r²SCAN+rVV10 run on Ag(001) on LiF(001) (rock salt structure) (remark: this method failed a lab check: a work of adhesion's change between two substrates) finished: interfacial cleavage energy = 0.37 J m-2, interfacial work of adhesion (bounded above by 2γ of the metal) = 0.37 J m-2, wetting angle θ = 136 °
r²SCAN+rVV10 run on Mo₂N(101) [I4₁/amd]/CuAlO₂(11-20) [P6₃/mmc] (remark: this method failed a lab check: work of separation) finished: work of separation (WoS) = 2.44 J m-2
r²SCAN+rVV10 run on LaH₂(110) [Fm-3m]/AlInAs₂(112) [P-4m2] [zincblende (110)] (remark: this method failed a lab check: work of separation) finished: work of separation (WoS) = 1.83 J m-2
r²SCAN+rVV10 with dielectric-dependent hybrid r²SCAN band edges run on AlAs(110) [F-43m]/GaAs(110) [F-43m] finished: valence band discontinuity ΔEv (positive if higher in AlAs) = -0.67 eV [experimental value: the interface of AlAs with GaAs: valence band offset = 0.53 eV (GaAs's edge is the higher, difference of averaged experimental offsets)]
r2SCAN run on Si in place of Ga at the interface of ErAs(001) on GaAs(001), ending in As, 1.56×10¹⁴ per cm² (remark: a nearly equal site gives another shift; the Fermi level reaches a band edge; a lone dopant may differ; an idealized interface; this method failed its lab check on Si and Ge) finished: ΦBn = 0.48 eV, Schottky barrier height to p-type material, φBp = 0.48 eV
HSE06 run on CuGaS₂(110) [I-42d]/AlP(110) [F-43m] finished: valence band discontinuity ΔEv (positive if higher in CuGaS₂) = 0.24 eV
r2SCAN run on tin replacing silicon at the interface between NiSi(001) and Si(001), 1.12×10¹⁴ atoms/cm² (remark: the contact is strongly strained; an idealized interface; this method failed its lab check) finished: site energy when replacing silicon in the interior of NiSi, with the main interface site taken as zero = 1.19 eV
r²SCAN+rVV10 with dielectric-dependent hybrid r²SCAN band edges run on CuInS₂(110) [I-42d]/AlAs(110) [F-43m] finished: valence band discontinuity ΔEv (positive if higher in CuInS₂) = 0.13 eV
r²SCAN+rVV10 run on SrSn₂As₂(0001) [R-3m]/CaCl₂(010) [Pnnm] (remark: this method failed a lab check: work of separation) finished: work of separation (WoS) = 0.15 J m-2
r²SCAN+rVV10 run on NiAl(110) on La-ended La2SiO5(010) (X1 oxyorthosilicate structure) finished: interfacial separation = 2.21 Å
r²SCAN with HSE06 band edges run on VB/SiGe(001) Schottky contact (remark: this method failed its lab check) finished: Ec − EF at the interface = 0.60 eV, EF − Ev at the interface = 0.44 eV
r²SCAN+rVV10 with HSE06 band edges run on NbSe₂/single-layer ZrS₃ junction (remark: this method failed a lab check: a barrier's change between two contacts, against spectra) finished: Ec − EF at the interface = 1.056 eV, EF − Ev at the interface = 0.968 eV